DFT results

Compound  Case  Method  Remark  Perpendicular height above the outermost heavy atom of the adsorbate-free substrate [Å]
hydroxylated m-HfO₂(1̄11) surface with terminal OH, bridging OH and H₂O coverages of 2.3, 2.3 and 2.3 nm⁻²  N atom (in C9H17N2Zr; bonded to 2 C and Zr; N-C 1.45 Å, N-Zr 2.10 Å) of the adsorbed product of the step O-H* + ZrCp(NMe2)3 → O-Zr(C5H5)(NMe2)2* + HNMe2, coverage 0.76 per nm²  r²SCAN+rVV10  the product may have lower forms  2.2